PbCdSe2 (R3m, rhombohedral) by SevenNet-l3i5 (machine-learned potential) => formation energy -0.51 eV per atom
Ni4CuAl5 (P4/m, tetragonal) by PBEsol => formation energy -0.60 eV per atom
SrAlGeH (P3m1, trigonal) by PET-MAD-S 1.6 (machine-learned potential) => formation energy -0.60 eV per atom
W3TiSi5 (Cm) by MACE-MPA-0 (machine-learned potential) => formation energy -0.31 eV per atom
AuNi2Sn (Amm2, orthorhombic) by PW91 => formation energy 0.04 eV per atom
Ba2SrTi3O9 (Pm, monoclinic) by r²SCAN => formation energy -3.42 eV per atom
ScInO3 (Cm, monoclinic) by MACE-MPA-0 (machine-learned potential) => formation energy -2.64 eV per atom
CuInSn2P4 (I-4, tetragonal) by PBE (remark: doubtful: it includes the strain energy of another functional's geometry) => formation energy -0.11 eV per atom
In4NP2As (R3m) by PBEsol => formation energy -0.02 eV per atom
InBN2 (Pmn21) by PBEsol => formation energy -0.16 eV per atom
TaV2MoSe6 (R3) by PBE (remark: doubtful) => formation energy -0.57 eV per atom
YPbPI2 (P-6m2) by PBE+D3(BJ) => formation energy -0.64 eV per atom
K4InTaCl12 (R-3m, rhombohedral) by PET-MAD-S 1.6 (machine-learned potential) => formation energy -1.88 eV per atom
Cd4SiS6 (Cc, monoclinic) by LDA (remark: doubtful: it includes the strain energy of another functional's geometry) => formation energy -0.71 eV per atom
NbTa3Si4 (Pmmm, orthorhombic) by LAK (remark: doubtful: it includes the strain energy of another functional's geometry) => formation energy -0.19 eV per atom
ScTaO4 (P-4m2) by r²SCAN (remark: doubtful: it includes the strain energy of another functional's geometry) => formation energy -3.36 eV per atom
TaPtAs2Cl2 (Pm, monoclinic) by PBE+D3(BJ) => formation energy -0.45 eV per atom
Al4NPAs2 (R3m, rhombohedral) by r²SCAN (remark: doubtful: it includes the strain energy of another functional's geometry) => formation energy -0.59 eV per atom
MgCo6P4 (P-6m2, hexagonal) by MACE-MPA-0 (machine-learned potential) => formation energy -0.63 eV per atom
ErP2 (P6/mmm, hexagonal) by MACE-MPA-0 (machine-learned potential) => formation energy -0.71 eV per atom
Ca2ZrTiO6 (P4/mmm, tetragonal) by r²SCAN => formation energy -3.36 eV per atom
SrC2N2Se2 (C2/c) by optB88-vdW (remark: doubtful: it includes the strain energy of another functional's geometry) => formation energy -0.43 eV per atom
TiIr3O8 (P2/m) by vdW-DF2 => formation energy -1.68 eV per atom
MoCrSi2S2 (P2/m) by PBE (remark: not the ground state; doubtful: it includes the strain energy of another functional's geometry) => formation energy -0.06 eV per atom
SnGe3 (R3m, rhombohedral) by LDA => formation energy 0.05 eV per atom
Ti2NbVO8 (C2/m, monoclinic) by SCAN (remark: doubtful: it includes the strain energy of another functional's geometry) => formation energy -3.08 eV per atom
V3Mn3B4 (Amm2, orthorhombic) by PBE => formation energy -0.61 eV per atom
Hf3Si3N8 (P-6, hexagonal) by PBEsol (remark: doubtful) => formation energy -1.18 eV per atom
TaNbO4 (Pmmm) by PBEsol => formation energy -2.67 eV per atom
SrHgBi (P63/mmc, hexagonal) by PBEsol (remark: doubtful: it includes the strain energy of another functional's geometry) => formation energy -0.56 eV per atom
Ga4PAsSb2 (Cm, monoclinic) by PBE (remark: doubtful: it includes the strain energy of another functional's geometry) => formation energy -0.23 eV per atom
Ta3SnS6 (P63/mcm) by r2SCAN+rVV10 (remark: doubtful: it includes the strain energy of another functional's geometry) => formation energy -1.18 eV per atom